- orthorhombic Y2Ru2Al(0 0 1) slab (Immm): RPBE E_ads(N) from RPBE -1.19 eV, CO adsorption energy using the revised PBE functional of Hammer, Hansen and Nørskov -1.92 eV, RPBE-calculated ΔE_ads(N) − ΔE_ads(CO) 0.73 eV